At the MACE-MPA-0 (machine-learned potential) level, triclinic Ag2SnGeAs2 (P1) shows a frequency of the lowest Γ-point optical mode (negative values denote imaginary frequencies) of 33.18 cm-1. At the PET-MAD-S 1.6 (machine-learned potential) level, RuAl2 (Fddd) shows a frequency of the lowest Γ-point optical mode (negative values denote imaginary frequencies) of 125.5 cm-1.